Computed values

Crystal & Space group & Case & Functional & Remark & Result \\
\hline
pristine surface of amorphous InGaZnO4 & - & C atom (bonded to 3 H and C; one of 2 alike) of intact adsorbed Ru(EtCp)2, coverage 0.86 per nm² & r²SCAN ΔSCF on r²SCAN+rVV10 geometries & not checked against measurements; one small patch, and a learned potential made the glass; a bond of the surface opens & core-level C 1s binding-energy shift (relative to C bonded to 3 H and C in gaseous Ru(EtCp)2) 0.69 eV; initial-state part of the C 1s shift (relative to C bonded to 3 H and C in gaseous Ru(EtCp)2) 1.49 eV; final-state (screening) part of the C 1s shift (relative to C bonded to 3 H and C in gaseous Ru(EtCp)2) -0.80 eV \\
bare TiN(100) & - & C atom (bonded to 2 H, C and Ga, and to Ti of the surface; one of 2 alike) of intact adsorbed GaEt3, coverage 0.86 per nm² & r²SCAN ΔSCF on r²SCAN+rVV10 geometries & not checked against measurements; the hole is probably overscreened in this small cell & core-level C 1s binding-energy shift (relative to C bonded to 2 H, C and Ga in gaseous GaEt3, after adding the adsorbate-free surface's work function) -2.09 eV; final-state (screening) part of the C 1s shift (relative to C bonded to 2 H, C and Ga in gaseous GaEt3, after adding the adsorbate-free surface's work function) -2.00 eV \\
hydroxylated monoclinic HfO2(-111), with 2.3 terminal OH and 2.3 bridging OH per nm² & - & C atom (bonded to H, 2 C and Hf; one of 5 alike) of intact adsorbed HfCp(NMe2)3, coverage 0.76 per nm² & HSE06 ΔSCF on r²SCAN+rVV10 geometries & not checked against measurements & core-level C 1s binding-energy shift (relative to C bonded to H, 2 C and Hf in gaseous HfCp(NMe2)3) 0.08 eV \\
amorphous Al2O3 with 7.2 OH per nm² & - & C atom (bonded to 3 H and In; one of 3 alike) of intact adsorbed InMe3, coverage 0.90 per nm² & PBEsol ΔSCF on r²SCAN+rVV10 geometries & not checked against measurements; one small patch, and a learned potential made the glass; the surface is metastable, as it has a lower form; at best metastable, as a reacted form is lower; a bond of the surface opens & core-level C 1s binding-energy shift (relative to C bonded to 3 H and In in gaseous InMe3) -1.50 eV \\
bare Ru(0001) surface & - & C atom (in C13H17HfO; bonded to 3 H and C; C-C 1.47 Å) of reacted Hf(MeCp)2Me(OMe) (split into C13H17HfO (on Ru) and CH3 (on Ru)), coverage 0.63 per nm² & r²SCAN ΔSCF on r²SCAN+rVV10 geometries & not checked against measurements; other products may be lower & core-level C 1s binding-energy shift (relative to C bonded to 3 H and C in gaseous Hf(MeCp)2Me(OMe), after adding the adsorbate-free surface's work function) -0.65 eV; initial-state part of the C 1s shift (relative to C bonded to 3 H and C in gaseous Hf(MeCp)2Me(OMe), after adding the adsorbate-free surface's work function) 2.00 eV; final-state (screening) part of the C 1s shift (relative to C bonded to 3 H and C in gaseous Hf(MeCp)2Me(OMe), after adding the adsorbate-free surface's work function) -2.65 eV \\
c-Si & - & (As_Si–C_i) defect complex, charge +1, atom: C with 3 Si at 1.74 to 1.82 Å, part of the defect & r²SCAN ΔSCF & such values missed their lab check; one k-point can split like atoms by about 0.3 eV & core-level C 1s binding-energy shift (relative to C on Si's site at charge 0) -2.05 eV; initial-state part of the C 1s shift (relative to C on Si's site at charge 0) -2.09 eV; final-state (screening) part of the C 1s shift (relative to C on Si's site at charge 0) 0.04 eV \\
Mo(110)-(2×1) with 0.5 ML of O in threefold hollow sites & - & C atom (in C3H9Si; bonded to 3 H and Si; one of 3 alike) of the adsorbed product of the step SiMe3(NMe2) → SiMe3* + NMe2*, coverage 0.89 per nm² & r²SCAN ΔSCF on r²SCAN+rVV10 geometries & not checked against measurements; the product may have lower forms; the hole is probably overscreened in this small cell & core-level C 1s binding-energy shift (relative to C bonded to 3 H and Si in gaseous SiMe3(NMe2), after adding the adsorbate-free surface's work function) -0.25 eV; final-state (screening) part of the C 1s shift (relative to C bonded to 3 H and Si in gaseous SiMe3(NMe2), after adding the adsorbate-free surface's work function) -1.54 eV \\
AlN(10-10), with one NH2 on each top Al and one H on each top N & - & C atom (in C3H9Si; bonded to 3 H and Si; one of 3 alike) of the adsorbed product of the step N-H* + SiMe3(NMe2) → N-SiMe3* + HNMe2, coverage 1.08 per nm² & PBEsol ΔSCF on r²SCAN+rVV10 geometries & not checked against measurements; the product may have lower forms & core-level C 1s binding-energy shift (relative to C bonded to 3 H and Si in gaseous SiMe3(NMe2)) -1.44 eV \\
bare W(110) & - & C atom (in C3H9Si; bonded to 3 H and Si, and to W of the surface; one of 2 alike) of reacted SiHMe3 (split into C3H9Si (on W) and H (on W)), coverage 0.88 per nm² & r²SCAN ΔSCF on r²SCAN+rVV10 geometries & not checked against measurements; other products may be lower & core-level C 1s binding-energy shift (relative to C bonded to 3 H and Si in gaseous SiHMe3, after adding the adsorbate-free surface's work function) -1.15 eV; initial-state part of the C 1s shift (relative to C bonded to 3 H and Si in gaseous SiHMe3, after adding the adsorbate-free surface's work function) 1.78 eV; final-state (screening) part of the C 1s shift (relative to C bonded to 3 H and Si in gaseous SiHMe3, after adding the adsorbate-free surface's work function) -2.93 eV \\
β-Si3N4 & No. 176 & (Al_Si–C_N) defect complex, charge 0, on the N site with 3 Si at 1.73 Å, atom: C with 1 N at 1.72 Å, 2 Si at 1.86 Å and 1 Al at 1.98 Å, part of the defect & r²SCAN ΔSCF & such values missed their lab check & core-level C 1s binding-energy shift (relative to C on Si's site at charge 0) -5.70 eV; initial-state part of the C 1s shift (relative to C on Si's site at charge 0) -5.45 eV; final-state (screening) part of the C 1s shift (relative to C on Si's site at charge 0) -0.25 eV \\
amorphous SiO2 surface at a coverage of 4.1 OH per nm² & - & C atom (in a molecule with no bond to the surface; bonded to 3 H and N; one of 2 alike) of intact adsorbed SiMe3(NMe2), coverage 0.69 per nm² & HSE06 ΔSCF on r²SCAN+rVV10 geometries & not checked against measurements; one small patch, and a learned potential made the glass; the surface is metastable, as it has a lower form & core-level C 1s binding-energy shift (relative to C bonded to 3 H and N in gaseous SiMe3(NMe2)) 0.19 eV \\
clean NiAl(110) slab & - & C atom (bonded to 3 H and Al; one of 2 alike) of intact adsorbed AlHMe2, coverage 1.08 per nm² & r²SCAN ΔSCF on r²SCAN+rVV10 geometries & not checked against measurements; partly dissociated, with a bond stretched by over 18% & core-level C 1s binding-energy shift (relative to C bonded to 3 H and Al in gaseous AlHMe2, after adding the adsorbate-free surface's work function) -1.91 eV; initial-state part of the C 1s shift (relative to C bonded to 3 H and Al in gaseous AlHMe2, after adding the adsorbate-free surface's work function) 0.37 eV; final-state (screening) part of the C 1s shift (relative to C bonded to 3 H and Al in gaseous AlHMe2, after adding the adsorbate-free surface's work function) -2.28 eV \\
4H-SiC & - & Si_i, 4H polytype, charge +4, atom: C with 5 Si at 1.83 to 2.02 Å, 1.8 Å from the defect & HSE06 ΔSCF on r²SCAN geometries & such values missed their lab check & core-level C 1s binding-energy shift (relative to the same site in the perfect crystal) 3.00 eV; core-level C 1s binding-energy shift (relative to the mean over C's sites in the perfect crystal) 2.97 eV \\
bare Co(0001) & - & C atom (in CH3O2S; bonded to 3 H and S) of reacted MeSO3H (split into CH3O2S (on Co) and OH (on Co)), coverage 1.19 per nm² & r²SCAN ΔSCF on r²SCAN+rVV10 geometries & not checked against measurements; other products may be lower & core-level C 1s binding-energy shift (relative to C bonded to 3 H and S in gaseous MeSO3H, after adding the adsorbate-free surface's work function) -1.93 eV; initial-state part of the C 1s shift (relative to C bonded to 3 H and S in gaseous MeSO3H, after adding the adsorbate-free surface's work function) 0.49 eV; final-state (screening) part of the C 1s shift (relative to C bonded to 3 H and S in gaseous MeSO3H, after adding the adsorbate-free surface's work function) -2.42 eV \\
bare Cu(111) surface & - & C atom (bonded to O and 2 C, and to Cu of the surface; C-O 1.44 Å, C-C 1.47 to 1.52 Å, C-surface Cu 2.05 Å) of intact adsorbed hexafluoroacetylacetone (enol), coverage 1.14 per nm² & r²SCAN ΔSCF on r²SCAN+rVV10 geometries & not checked against measurements & core-level C 1s binding-energy shift (relative to C bonded to O and 2 C in gaseous Hhfac, 1.31, 1.36 and 1.52 Å from its heavy neighbours, after adding the adsorbate-free surface's work function) -4.15 eV; initial-state part of the C 1s shift (relative to C bonded to O and 2 C in gaseous Hhfac, 1.31, 1.36 and 1.52 Å from its heavy neighbours, after adding the adsorbate-free surface's work function) -1.04 eV; final-state (screening) part of the C 1s shift (relative to C bonded to O and 2 C in gaseous Hhfac, 1.31, 1.36 and 1.52 Å from its heavy neighbours, after adding the adsorbate-free surface's work function) -3.11 eV \\
bare Ir(111) surface & - & C atom (in C4MoO4; bonded to O and Mo; one of 3 alike) of reacted Mo(CO)6 (split into C4MoO4 (on Ir) and 2 × CO (on Ir)), coverage 0.98 per nm² & r²SCAN ΔSCF on r²SCAN+rVV10 geometries & not checked against measurements; other products may be lower & core-level C 1s binding-energy shift (relative to C bonded to O and Mo in gaseous hexacarbonylmolybdenum, after adding the adsorbate-free surface's work function) -2.27 eV; initial-state part of the C 1s shift (relative to C bonded to O and Mo in gaseous hexacarbonylmolybdenum, after adding the adsorbate-free surface's work function) 0.19 eV; final-state (screening) part of the C 1s shift (relative to C bonded to O and Mo in gaseous hexacarbonylmolybdenum, after adding the adsorbate-free surface's work function) -2.46 eV \\
clean RuAl(110) slab & - & C atom (in CHO2; bonded to 2 O, and to 2 Ru of the surface) of reacted HCOOH (split into CHO2 (on Al and Ru) and H (on Ru)), coverage 1.00 per nm² & RPBE ΔSCF on r²SCAN+rVV10 geometries & not checked against measurements; other products may be lower & core-level C 1s binding-energy shift (relative to C bonded to H and 2 O in gaseous HCOOH, after adding the adsorbate-free surface's work function) -4.34 eV \\
adsorbate-free (111) surface of CoSi2 with Si/Co/Si as its top three atomic layers & - & C atom (bonded to 3 H and C; one of 2 alike) of intact adsorbed HNEt2, coverage 0.91 per nm² & RPBE ΔSCF on r²SCAN+rVV10 geometries & not checked against measurements; the hole is probably overscreened in this small cell & core-level C 1s binding-energy shift (relative to C bonded to 3 H and C in gaseous HNEt2, after adding the adsorbate-free surface's work function) -0.07 eV \\
SiO2 film on (11-20)-oriented 4H-SiC & - & C atom (bonded to 4 Si at 1.87 to 1.88 Å; 0.8 Å into the 4H-SiC from the interface) in a stack & HSE06 ΔSCF & atoms' shifts narrowly missed their lab check; one small model of the interface & core-level C 1s binding-energy shift (relative to the mean line inside the 4H-SiC) 0.11 eV \\
hydroxylated β-Ga2O3(010) surface with 5.8 terminal and 5.8 bridging OH groups per nm² & - & C atom (in C9H24HfN3; bonded to 3 H and N; one of 3 alike) of the adsorbed product of the step O-H* + Hf(NEtMe)4 → O-Hf(NEtMe)3* + HNEtMe, coverage 0.73 per nm² & HSE06 ΔSCF on r²SCAN+rVV10 geometries & not checked against measurements; the product may have lower forms & core-level C 1s binding-energy shift (relative to C bonded to 3 H and N in gaseous Hf(NEtMe)4) -0.97 eV \\
clean NiSi(010) (Pnma setting, b the shortest axis) & - & C atom (bonded to 2 H and 2 C) of intact adsorbed EtCOOH, coverage 0.89 per nm² & r²SCAN ΔSCF on r²SCAN+rVV10 geometries & not checked against measurements; the thin slab distorts; the surface is metastable, as it has a lower form; at best metastable, as a reacted form is lower; a bond of the surface opens & core-level C 1s binding-energy shift (relative to C bonded to 2 H and 2 C in gaseous EtCOOH, after adding the adsorbate-free surface's work function) -1.99 eV; initial-state part of the C 1s shift (relative to C bonded to 2 H and 2 C in gaseous EtCOOH, after adding the adsorbate-free surface's work function) 0.09 eV; final-state (screening) part of the C 1s shift (relative to C bonded to 2 H and 2 C in gaseous EtCOOH, after adding the adsorbate-free surface's work function) -2.08 eV \\